With r2SCAN with the gap of HSE06, with independent particles, we obtain for SbOCl in R-3 (gap: HSE06, wavelength: 193, period: 100, width: 30, height: 150) a film RI at 193 nm of 2.19 and an imaginary refractive index k of the film at 193 nm of 1.39.